Simulation summary

HSE06 gives a Li_Zn-Cu_Zn pair in ZnO (charge -1, spin 1/2, about Cs symmetry, nucleus: Zn with 4 O at 1.94 to 1.99 Å, 3.13 Å from the atom with the most spin, mean of 2 alike) (remark: the isotropic part lacks core polarization) a ⁶⁷Zn HFC tensor eigenvalue of least magnitude of -2.50 MHz, an intermediate-magnitude principal value of the ⁶⁷Zn hyperfine tensor of -2.56 MHz and a principal component of A(⁶⁷Zn) with the largest absolute value of -3.50 MHz.